PET-OMAD-S (machine-learned potential) gives the (010) surface plane of Zn3Se2Te (#9) (6.1 Å thick film) a surface energy of 0.36 J m⁻².